* orthorhombic Pb₂Sn₂GeSTe₄ (Imm2, no. 44), ε_biax = -0.5% in the (001) plane: DFT-PBEsol atomic volume 29.7 Å³ per atom
* tetragonal InVHf₂ (P4/mmm, no. 123), ε_biax = +1% in the (001) plane: r²SCAN+rVV10 atomic volume 19.6 Å³ per atom
* Ga3AlTeSe3 (P3m1): r²SCAN+D3(BJ) atomic volume 26.1 Å³ per atom
* orthorhombic Ir₂Fe (Fmmm, no. 69): DFT-PBEsol atomic volume 13.0 Å³ per atom
* cubic RhVTe (F4̄3m, no. 216): WC atomic volume 18.8 Å³ per atom
* Fe3Co4Sn2 (P-3m1): DFT-PBEsol atomic volume 12.6 Å³ per atom
* monoclinic Pt₂ZrSe₆ (C2/m, no. 12): HSE06+D3 atomic volume 22.9 Å³ per atom
* ThCr2Si2-type Ru₂BaAs₂: DFT-PBEsol atomic volume 20.7 Å³ per atom